DFT results

With LC-ωPBE-D3(BJ)/SMD//B3LYP-D4, we obtain for cleavage of the Ti–N bond in Ti(OH)₃-NHTi(OH)₃ by HO₂⁻ in aqueous solution, the O-O bond of the attacking HO₂⁻ staying whole, Ti(OH)₃-NHTi(OH)₃ modelling oxidized Ti nitride surfaces (3 additional explicit waters, etchant concentration 1 mol/L, via initial coordination of the entering group to the metal) (remark: this method missed its lab check; the metal has fewer neighbors than in many solids, so may react far more easily than its film; the metal may hold too few waters; ωB97M-V's barriers on metals are below measured ones; forms with a further bridge, which can be much lower, were left out) a Gibbs energy barrier at 25 °C (largest rise from the reactants or any minimum reached first) of 32.3 kJ/mol and a log10 of the Eyring rate per bond in s⁻¹ (25 °C, 1 mol/L of etchant) of 7.1.
With ωB97M-V/C-PCM//B3LYP-D4, we obtain for the cleavage of the Al–N bond by HF in water for the AlF₂(H₂O)-NHAl(OH)₂(H₂O) cluster model of AlN (3 additional explicit waters, etchant concentration 1 mol/L, via initial coordination of the entering group to the metal) (remark: this method missed its lab check; the metal has fewer neighbors than in many solids, so may react far more easily than its film; the metal may hold too few waters; ωB97M-V's barriers on metals are below measured ones; forms with a further bridge, which can be much lower, were left out) a Gibbs energy barrier at 25 °C (largest rise from the reactants or any minimum reached first) of 39.4 kJ/mol and a log10 of the Eyring rate per bond in s⁻¹ (25 °C, 1 mol/L of etchant) of 5.9.
With PBE0-D3(BJ)/SMD//B3LYP-D4, we obtain for the aqueous cleavage of the Ge-O bond of Ge(GeH3)(OH)2-OGeH3 (a cluster model of germanium's native oxide) by H3PO4 (3 further explicit waters, etchant at 1 mol/L, associative path) (remark: this method missed its lab check) a Gibbs energy barrier at 25 °C (largest rise from the reactants or any minimum reached first) of 45.8 kJ/mol and a log10 of the Eyring rate per bond in s⁻¹ (25 °C, 1 mol/L of etchant) of 4.8.
Calculations on the reaction of aqueous OH⁻ with Si(SiH₃)₃-Br (a cluster model of Si after halogen etching) that breaks the Si-Br bond (1 additional explicit water molecule(s), etchant 1 mol/L, direct mechanism without adduct) with r2SCAN-D4/SMD//B3LYP-D4 (remark: this method missed its lab check; rough, as its top isn't a saddle; with so few waters the barrier may be far off) yield a Gibbs energy barrier at 25 °C (largest rise from the reactants or any minimum reached first) of 29.2 kJ/mol and a log10 of the Eyring rate per bond in s⁻¹ (25 °C, 1 mol/L of etchant) of 7.7.
Calculations on the aqueous cleavage of the Si-N bond of SiCl(OH)2-NHSiH3 (a cluster model of nitride with leftover Cl) by HF with HCl (3 extra explicit H2O, [preassociated etchant] = 1 M, associative mechanism) with LC-ωPBE-D3(BJ)/SMD//B3LYP-D4 (remark: this method missed its lab check; ωB97M-V's Si-N barriers are far below those from measured etch rates) yield a Gibbs energy barrier at 25 °C (largest rise from the reactants or any minimum reached first) of 43.7 kJ/mol and a log10 of the Eyring rate per bond in s⁻¹ (25 °C, 1 mol/L of preassociated etchant) of 5.1.
With LC-ωPBE-D3(BJ)/SMD//B3LYP-D4, we obtain for the cleavage of the Ge–O bond by H₃PO₄ in water for the Ge(OGeH₃)(OH)₂-OGeH₃ cluster model of GeO₂ (3 additional explicit water molecules, 1 M etchant, associative mechanism) (remark: this method missed its lab check) a Gibbs energy barrier at 25 °C (largest rise from the reactants or any minimum reached first) of 33.8 kJ/mol and a log10 of the Eyring rate per bond in s⁻¹ (25 °C, 1 mol/L of etchant) of 6.9.
Calculations on SiO₂ etching by aqueous OH⁻ plus N(CH₃)₄⁺ (cluster Si(OSiH₃)₃-OSiH₃, Si-O bond broken) (3 extra explicit H2O, [preassociated etchant] = 1 M, associative mechanism) with PBE0-D3(BJ)/SMD//B3LYP-D4 (remark: this method missed its lab check) yield a Gibbs energy barrier at 25 °C (largest rise from the reactants or any minimum reached first) of 56.1 kJ/mol and a log10 of the Eyring rate per bond in s⁻¹ (25 °C, 1 mol/L of preassociated etchant) of 3.0.
Calculations on the aqueous cleavage of the Si-N bond of Si(NH2)(OH)2-NHSiH3 (a cluster model of silicon nitride) by H2F3⁻ (3 further explicit waters, etchant at 1 mol/L, associative path) with LC-ωPBE-D3(BJ)/SMD//B3LYP-D4 (remark: this method missed its lab check; probably overstates the barrier, as another protonated group would leave first; ωB97M-V's Si-N barriers are far below those from measured etch rates) yield a Gibbs energy barrier at 25 °C (largest rise from the reactants or any minimum reached first) of 39.1 kJ/mol and a log10 of the Eyring rate per bond in s⁻¹ (25 °C, 1 mol/L of etchant) of 5.9.
Calculations on Si-N bond breaking in silicon nitride (modeled by the cluster Si(NHSiH₃)(NH₂)₂-NH₂) by an aqueous etchant of HF plus HCl (3 extra explicit H2O, [preassociated etchant] = 1 M, associative mechanism) with ωB97M-V/C-PCM//B3LYP-D4 (remark: this method missed its lab check; ωB97M-V's Si-N barriers are far below those from measured etch rates) yield a Gibbs energy barrier at 25 °C (largest rise from the reactants or any minimum reached first) of 31.3 kJ/mol and a log10 of the Eyring rate per bond in s⁻¹ (25 °C, 1 mol/L of preassociated etchant) of 7.3.
With ωB97M-V/SMD//B3LYP-D4, we obtain for the aqueous cleavage of the Zr-N bond of ZrF3-NH2 (a cluster model of the oxidised surface of a nitride of Zr) by acid hydrolysis with H3O⁺ (3 further explicit waters, etchant at 1 mol/L, hydrolysis) (remark: this method missed its lab check; the metal has fewer neighbors than in many solids, so may react far more easily than its film; the metal may hold too few waters; ωB97M-V's barriers on metals are below measured ones) a Gibbs energy barrier at 25 °C (largest rise from the reactants or any minimum reached first) of 42.5 kJ/mol and a log10 of the Eyring rate per bond in s⁻¹ (25 °C, 1 mol/L of etchant) of 5.3.
With r2SCAN-D4/SMD//B3LYP-D4, we obtain for hydrolysis of the Si–O bond in SiF₃-OZr(OH)₃ (zirconium silicate cluster model) by water in aqueous solution (3 additional explicit water molecules, pure water, associative mechanism) (remark: this method missed its lab check; the metal has fewer neighbors than in many solids, so may react far more easily than its film; the metal may hold too few waters; forms with a further bridge, which can be much lower, were left out) a Gibbs energy barrier at 25 °C (largest rise from the reactants or any minimum reached first) of 45.3 kJ/mol and a log10 of the Eyring rate per bond in s⁻¹ (25 °C, in pure water) of 4.9.
With LC-ωPBE-D3(BJ)/SMD//B3LYP-D4, we obtain for the cleavage of the Al–Sb bond by HCl in water for the Al(OH)₂(H₂O)-SbH₂ cluster model of AlSb (pathway with the new ligand coordinating to the metal first, 3 additional explicit waters, preformed etchant complex at 1 mol/L) (remark: this method missed its lab check; the metal has fewer neighbors than in many solids, so may react far more easily than its film; the metal may hold too few waters; ωB97M-V's barriers on metals are below measured ones) a Gibbs energy barrier at 25 °C (largest rise from the reactants or any minimum reached first) of 37.5 kJ/mol and a log10 of the Eyring rate per bond in s⁻¹ (25 °C, 1 mol/L of preassociated etchant) of 6.2.
Calculations on the NH₄⁺-assisted wet-etch step in which water cleaves the Si-O bond of Si(OSiH₃)₃-OH, a cluster representing SiO₂ (3 extra explicit H2O, [etchant] = 1 M, associative alternative to the lowest pathway found) with r2SCAN-D4/SMD//B3LYP-D4 (remark: this method missed its lab check) yield a Gibbs energy barrier at 25 °C (largest rise from the reactants or any minimum reached first) of 81.8 kJ/mol.
Calculations on the aqueous cleavage of the Si-Cl bond of Si(OSiH3)3-Cl (a cluster model of SiO2 with leftover Cl) by F⁻ (3 further explicit waters, etchant at 1 mol/L, associative path) with ωB97M-V/C-PCM//B3LYP-D4 (remark: this method missed its lab check) yield a Gibbs energy barrier at 25 °C (largest rise from the reactants or any minimum reached first) of 34.5 kJ/mol and a log10 of the Eyring rate per bond in s⁻¹ (25 °C, 1 mol/L of etchant) of 6.7.
With LC-ωPBE-D3(BJ)/SMD//B3LYP-D4, we obtain for the aqueous-phase H₂O₂/NH₃ oxidation of the Si–Si bond in a SiH(OH)₂-SiH₃ cluster representing silicon (3 additional explicit water molecules, 1 M preassociated etchant, stepwise oxidation) (remark: this method missed its lab check) a Gibbs energy barrier at 25 °C (largest rise from the reactants or any minimum reached first) of 65.1 kJ/mol and a log10 of the Eyring rate per bond in s⁻¹ (25 °C, 1 mol/L of preassociated etchant) of 1.4.
With ωB97M-V/SMD//B3LYP-D4, we obtain for the cleavage of the Ge–Si bond by HF in water for the Ge(OH)F₂-SiH₃ cluster model of SiGe (3 extra explicit H2O, [etchant] = 1 M, associative alternative to the lowest pathway found) (remark: this method missed its lab check; ωB97M-V's barriers for Ge and SiGe are far above those from measured etch rates) a Gibbs energy barrier at 25 °C (largest rise from the reactants or any minimum reached first) of 197.1 kJ/mol.